When the reaction [C6H6N]* + MoCl5 → Cl* + [C6H6N]MoCl4 at a full inhibitor layer of aniline (bound by aniline + OH* → C6H6N* + H2O; 4.6 per nm²) on (-111) facet of monoclinic HfO<sub>2</sub> bearing 2.3 terminal and 2.3 bridging hydroxyl (OH) groups per square nanometer (1.31 nm² cell) is calculated with r2SCAN+rVV10 (remark: not checked against measurements; a higher saddle may lie on the way; an unconfirmed saddle), the apparent barrier (transition state vs. separated reactants) is 2.19 eV and the activation energy from the adsorbed state is 2.86 eV.
We ran r2SCAN+rVV10 on the reaction [C8H18O3P]* + MoCl5 → Cl* + [C8H18O3P]MoCl4* at a full inhibitor layer of octylphosphonic acid (bound by OctPO3H2 → PC8H18O3* + ½ H2; 5.4 per nm²), less one molecule per cell, on clean W(110) surface (1.48 nm² cell) (remark: not checked against measurements; from a constrained structure, not a true saddle; the reference layer relaxed to a lower form) and found that its apparent barrier (transition state vs. separated reactants) is -2.27 eV.
We ran optB88-vdW//r2SCAN+rVV10 on the reaction Mo(CO)6 → Mo(CO)5* + CO* at a full inhibitor layer of acetylacetone (enol) (bound by Hacac → C5H7O2* + ½ H2; 3.4 per nm²), less one molecule per cell, on TiN (100), bare (1.78 nm² cell) (remark: not checked against measurements; the top may be a constrained point on the way into the layer) and found that its apparent barrier (transition state vs. separated reactants) is 0.02 eV, its activation energy from the adsorbed state is 0.54 eV and its shift of the transition-state energy by the inhibitor, inhibited less uninhibited surface, each at its best site is 0.83 eV.
We ran optB88-vdW//r2SCAN+rVV10 on the reaction HfCp(NMe2)3 → Hf(C5H5)(NMe2)2* + NMe2* (HfCp(NMe2)3 = (cyclopentadienyl)tris(dimethylamido)hafnium) at a full inhibitor layer of 1-octanethiol (bound by OctSH → C8H17S* + ½ H2; 5.7 per nm²) on clean Ru(0001) surface (1.57 nm² cell) (remark: not checked against measurements; a structure isn't fully relaxed; a surface atom is drawn up, over an unknown barrier; from a constrained structure, not a true saddle; the inhibitors move aside, over an unknown barrier) and found that its apparent barrier (transition state vs. separated reactants) is 7.11 eV, its activation energy from the adsorbed state is 7.83 eV and its shift of the transition-state energy by the inhibitor, inhibited less uninhibited surface, each at its best site is 8.82 eV.